Computed values

- polar orthorhombic (Pca21) Hf0.5Zr0.5O2 with Ti on 6.25% of the cation sites, (111) film at +1% biaxial strain, one quasi-random Hf15Zr15Ti2O64 cell, uniform polarization reversal with oxygen crossing the cation planes, through Pbcm: r2SCAN+rVV10 (remark: not checked against measurements) switching barrier 147.5 meV per formula unit, energy of the reversed state relative to the start, with the dopants left in place 1.9 meV per formula unit, spontaneous polarization (half the charge switched along c) 70.9 μC/cm², spontaneous polarization (normal to the film) 40.9 μC/cm²
- polar orthorhombic Hf$_{0.5}$Zr$_{0.5}$O$_2$ (space group 29) with cation-site Mg at 3.12% and compensating O vacancies on 1.56% of the O sublattice, biaxially strained (-2%) (111) film, single Zr$_{16}$Hf$_{15}$MgO$_{63}$ SQS, coherent polarization reversal through the tetragonal structure: DFT (r2SCAN) (remark: not checked against measurements; the tetragonal structure is distorted) switching barrier 40.4 meV per formula unit, energy of the reversed state relative to the start, with the dopants left in place 14.0 meV per formula unit, spontaneous polarization (half the charge switched along c) 50.9 μC/cm²
- polar orthorhombic HfO$_2$ (space group 29) with cation-site Al at 6.25% and compensating O vacancies on 1.56% of the O sublattice, film orientation (001), 0% biaxial strain, single quasi-random Hf$_{30}$Al$_2$O$_{63}$ supercell, lowest unconstrained path located for switching 32 formula units: r2SCAN+rVV10 (remark: not checked against measurements) switching barrier 35.9 meV per formula unit
- polar orthorhombic (Pca21) ZrO$_2$ with Ti on 6.25% of the cation sites, biaxially strained (0%) (001) film, single Zr$_{30}$Ti$_2$O$_{64}$ SQS, coherent polarization reversal through the tetragonal structure: HSE06 on r2SCAN+rVV10 geometries (remark: not checked against measurements) switching barrier 38.1 meV per formula unit
- polar orthorhombic (Pca21) HfO2 with Lu on 12.5% of the cation sites and Nb on 12.5% of the cation sites, stress-free, one quasi-random Hf24Lu4Nb4O64 cell, uniform polarization reversal with the polar and spacer layers swapping roles: DFT (r2SCAN) (remark: not checked against measurements; another path to the same state is lower) switching barrier 47.2 meV per formula unit
- AlN (wurtzite), Ca content 12.5% and Ge content 12.5% of cation sites, no applied stress, one quasirandom Al$_{36}$Ca$_6$Ge$_6$N$_{48}$ supercell, lowest-energy route found for polarity inversion of 48 f.u., path unconstrained: HSE06 on r2SCAN+rVV10 geometries (remark: not checked against measurements) switching barrier 63.5 meV per formula unit
- GaN (wurtzite), Sc content 50% of cation sites, ε = -1% (biaxial), (0001) film, Ga$_{24}$Sc$_{24}$N$_{48}$ SQS supercell, collective wurtzite-to-wurtzite inversion via the layered-hexagonal geometry: DFT (LDA) (remark: not checked against measurements) switching barrier 200.5 meV per formula unit, energy of the reversed state relative to the start, with the dopants left in place 1.4 meV per formula unit
- ZnO (wurtzite), Mg content 33.3% of cation sites, film orientation (0001), -3% biaxial strain, single quasi-random Zn$_{32}$Mg$_{16}$O$_{48}$ supercell, lowest unconstrained path located for switching 48 formula units: r2SCAN+rVV10 (remark: not checked against measurements) switching barrier 72.1 meV per formula unit